Formula; Case; Method; Bader charge of the reacting Ru atom at the transition state [e]; Bader charge of the reacting Ti atom at the transition state [e]; Bader charge of the reacting N atom at the transition state [e]
clean (0001) surface of ruthenium; reaction Ti(NMe2)4 → Ti(NMe2)3* + NMe2* (Ti(NMe2)4 = tetrakis(dimethylamido)titanium), 1.01 nm² cell; r2SCAN+rVV10; -0.08; 1.86; -1.13